As2 Ge1 Se4 in R3̄m
functional: HSE06
theoretical least direct gap: 0.89 eV
theoretical band gap with spin-orbit coupling: 0.79 eV

Ba1 Bi3 Fe3 O12 Ti1 in P1
functional: r²SCAN
net magnetic moment: 0.00 μB per atom

Eu1 Mg1 Pd1 in Pnma, Cuᵢ
functional: r²SCAN
binding energy of one added Cu atom: -1.17 eV
volume that one added Cu atom takes up: 18.1 Å³
change of the cell's net moment with one Cu atom added: 0.29 μB

wolframite-type magnesium molybdate, Feᵢ
functional: the study of a defect (r2SCAN, against HSE06's band edges)
defect's formation energy in mid-gap, under the growth that favours it: -0.48 eV
interstitial's formation energy in mid-gap, from its element: -1.20 eV